First-principles data

We ran r2SCAN on a (1 1 0)-oriented Zn3Ca2Sr surface (space group P4/mmm) (10.4 Å slab) and found that its mean NN distance is 3.055 Å, its vertical distance between the film's topmost and bottommost nuclei is 8.444 Å and its shortest interatomic distance is 3.001 Å.
When the (010) surface of HfO2 (space group C2/m) (11.8 Å film) is calculated with HSE06, the mean NN distance is 1.999 Å, the vertical distance between the film's topmost and bottommost nuclei is 10.47 Å and the shortest interatomic distance is 1.923 Å.
When a (1 0 1)-oriented IrHf4As surface (space group P4/mcc) (6.3 Å slab) is calculated with r2SCAN, the mean NN distance is 2.668 Å, the vertical distance between the film's topmost and bottommost nuclei is 4.896 Å and the shortest interatomic distance is 2.599 Å.
We ran r2SCAN on the (010) surface of Ta3Mo (space group P21/m) (9.2 Å film) and found that its mean NN distance is 2.696 Å, its vertical distance between the film's topmost and bottommost nuclei is 6.878 Å and its shortest interatomic distance is 2.677 Å.
We ran r2SCAN on a (10-10)-oriented Y3AsS2 surface (space group P-3m1) (10.2 Å slab) and found that its mean NN distance is 2.712 Å, its vertical distance between the film's topmost and bottommost nuclei is 8.942 Å and its shortest interatomic distance is 2.611 Å.
We ran HSE06 on a (11-20)-oriented ZnCd2BeS4 surface (space group R3m) (3.8 Å slab) and found that its mean NN distance is 2.244 Å, its vertical distance between the film's topmost and bottommost nuclei is 2.657 Å and its shortest interatomic distance is 2.007 Å.
When the (11-20) surface of PdAgSn2 (space group P-3m1) (10.4 Å film) is calculated with r2SCAN, the mean NN distance is 2.715 Å, the vertical distance between the film's topmost and bottommost nuclei is 8.389 Å and the shortest interatomic distance is 2.663 Å.
We ran r2SCAN on the (100) surface of IrCo (space group Pnma) (9.1 Å film) and found that its mean NN distance is 2.555 Å, its vertical distance between the film's topmost and bottommost nuclei is 7.432 Å and its shortest interatomic distance is 2.517 Å.
We ran HSE06 on a (0 0 1)-oriented HfCu2SSe2 surface (space group C2/m) (6.6 Å slab) and found that its mean NN distance is 2.411 Å, its vertical distance between the film's topmost and bottommost nuclei is 5.418 Å and its shortest interatomic distance is 2.369 Å.
We ran r2SCAN on a (0 0 1)-oriented PtLu2 surface (space group Pnma) (12.7 Å slab) and found that its mean NN distance is 2.743 Å, its vertical distance between the film's topmost and bottommost nuclei is 11.38 Å and its shortest interatomic distance is 2.660 Å.
When a (001) film of CoPt (about 7 Å thick, with Rh for the outermost Pt) is calculated with PBEsol, the mean NN distance is 2.503 Å, the thickness between the outermost atoms is 4.931 Å and the shortest interatomic distance between a substituted site and the remainder of the film is 2.509 Å.
When the (1 0 0) surface of Li2O (lithium oxide) (space group P42/mnm) (10.7 Å slab) is calculated with HSE06, the mean NN distance is 1.852 Å, the vertical distance between the film's topmost and bottommost nuclei is 10.12 Å and the shortest interatomic distance is 1.785 Å.
When a (1 0 0)-oriented perovskite RuYO3 surface (8.7 Å slab) is calculated with r2SCAN, the mean NN distance is 2.040 Å, the vertical distance between the film's topmost and bottommost nuclei is 7.829 Å and the shortest interatomic distance is 1.923 Å.
When a (1 0 0)-oriented AlScGe surface (space group Cmcm) (3.9 Å slab) is calculated with r2SCAN, the mean NN distance is 2.641 Å, the vertical distance between the film's topmost and bottommost nuclei is 2.130 Å and the shortest interatomic distance is 2.610 Å.
When a (1 0 1)-oriented CoCdOS surface (space group P4/nmm) (10.2 Å slab) is calculated with PBEsol, the mean NN distance is 2.135 Å, the vertical distance between the film's topmost and bottommost nuclei is 9.433 Å and the shortest interatomic distance is 1.865 Å.
When a (1 1 0)-oriented Zn2Pt2Ti surface (space group C2/m) (9.8 Å slab) is calculated with r2SCAN, the mean NN distance is 2.570 Å, the vertical distance between the film's topmost and bottommost nuclei is 8.864 Å and the shortest interatomic distance is 2.502 Å.
We ran HSE06 on the (0 1 0) surface of Sc2Se3 (scandium(III) selenide) (space group P21/m) (3.8 Å slab) and found that its mean NN distance is 2.542 Å, its vertical distance between the film's topmost and bottommost nuclei is 3.012 Å and its shortest interatomic distance is 2.485 Å.
We ran r2SCAN on a (1 1 0)-oriented full-Heusler SnPd2Y surface (7.1 Å slab) and found that its mean NN distance is 2.820 Å, its vertical distance between the film's topmost and bottommost nuclei is 4.959 Å and its shortest interatomic distance is 2.758 Å.
When the (10-11) surface of MnGe (manganese monogermanide) (space group P6/mmm) (10.8 Å slab) is calculated with r2SCAN, the mean NN distance is 2.497 Å, the vertical distance between the film's topmost and bottommost nuclei is 10.77 Å and the shortest interatomic distance is 2.469 Å.
We ran r2SCAN on a (0 0 1)-oriented AlTi2O5 surface (space group Cmcm) (4.8 Å slab) and found that its mean NN distance is 1.811 Å, its vertical distance between the film's topmost and bottommost nuclei is 2.969 Å and its shortest interatomic distance is 1.716 Å.
We ran r2SCAN on a (0 1 0)-oriented Sc6AsS5 surface (space group C2/m) (11.0 Å slab) and found that its mean NN distance is 2.552 Å, its vertical distance between the film's topmost and bottommost nuclei is 9.444 Å and its shortest interatomic distance is 2.452 Å.
We ran r2SCAN on a (0 0 1)-oriented PtNb4 surface (space group C2/m) (8.2 Å slab) and found that its mean NN distance is 2.686 Å, its vertical distance between the film's topmost and bottommost nuclei is 7.265 Å and its shortest interatomic distance is 2.561 Å.
We ran r2SCAN on a (0 1 0)-oriented SnPb2MgSe4 surface (space group C2/m) (8.3 Å slab) and found that its mean NN distance is 2.703 Å, its vertical distance between the film's topmost and bottommost nuclei is 6.736 Å and its shortest interatomic distance is 2.589 Å.
When the (010) surface of PbSnS2 (space group C2/m) (10.3 Å film) is calculated with r2SCAN, the mean NN distance is 2.673 Å, the vertical distance between the film's topmost and bottommost nuclei is 8.288 Å and the shortest interatomic distance is 2.471 Å.
When the (10-10) surface of MnSe (manganese selenide) (space group P63mc) (10.8 Å slab) is calculated with HSE06 (remark: not the ground state), the mean NN distance is 2.518 Å, the vertical distance between the film's topmost and bottommost nuclei is 8.885 Å and the shortest interatomic distance is 2.444 Å.
We ran r2SCAN on the (11-20) surface of Hf3TiP4 (space group P3m1) (5.4 Å film) and found that its mean NN distance is 2.443 Å, its vertical distance between the film's topmost and bottommost nuclei is 4.014 Å and its shortest interatomic distance is 2.327 Å.
We ran r2SCAN on a (1 0 0)-oriented CuPdBaSb2 surface (space group P4/nmm) (4.7 Å slab) and found that its mean NN distance is 2.710 Å, its vertical distance between the film's topmost and bottommost nuclei is 2.672 Å and its shortest interatomic distance is 2.543 Å.
We ran r2SCAN on a (0 1 0)-oriented La6P5S surface (space group C2/m) (12.6 Å slab) and found that its mean NN distance is 2.906 Å, its vertical distance between the film's topmost and bottommost nuclei is 10.52 Å and its shortest interatomic distance is 2.842 Å.
When the (0 0 1) surface of YbB12 (ytterbium dodecaboride) (space group Fm-3m) (3.7 Å slab) is calculated with r2SCAN, the mean NN distance is 1.734 Å, the vertical distance between the film's topmost and bottommost nuclei is 2.451 Å and the shortest interatomic distance is 1.648 Å.
We ran r2SCAN on a (1 0 0)-oriented Cu2YSi2 surface (space group I4/mmm) (7.9 Å slab) and found that its mean NN distance is 2.459 Å, its vertical distance between the film's topmost and bottommost nuclei is 6.209 Å and its shortest interatomic distance is 2.303 Å.
When the (010) surface of FeSb2 (space group Pnnm) (6.4 Å film) is calculated with PBEsol, the mean NN distance is 2.463 Å, the vertical distance between the film's topmost and bottommost nuclei is 5.186 Å and the shortest interatomic distance is 2.435 Å.
When a sheet of VWS4 (space group Pmma) (2-layer) is calculated with r2SCAN+D3(BJ), the mean NN distance is 2.359 Å, the thickness between the outermost atoms is 9.083 Å and the average spacing between neighboring layers is 6.056 Å.